MgAuAl (F-43m) (wavelength: 633, thickness: 10) was studied in PBE, where its b* equals 46, its CIELAB chroma equals 47, its flat-surface solar absorptance equals 22 %, its visible light transmittance of a 10 nm thick film equals 57 % and its energy width of the hyperbolic regime equals 0.00 eV.
Within HSE06, PaLaO4 (I41/amd) is found to have a theoretical Eg of 4.5 eV.
Within a calculation of effective masses (r2SCAN on HSE06+D3's structure, without spin-orbit coupling), antimony selenide iodide (Pnma) is found to have a lowest hole effective mass in any crystal direction of 0.75 m_e, a largest principal effective mass of holes of 1.23 m_e, a VB1–VB2 splitting at the VBM of 0.09 eV, a smallest splitting between the lowest and next conduction bands near the conduction band minimum of 0.00 eV, a closest approach in energy of the top valence band to the next lower band around the VBM of 0.00 eV and a larger of the average electron and hole effective masses in r2SCAN of 0.94 m_e.
Within r²SCAN, PbAu2Ca2 (P4/mbm) is found to have a formation energy per atom of -0.8 eV/atom.